DFT results

| Compound | Symmetry | Functional | ΔEf [eV/atom] |
|---|---|---|---|
| Ba2TcH7 | Cm | MS-B86bl | -0.40 |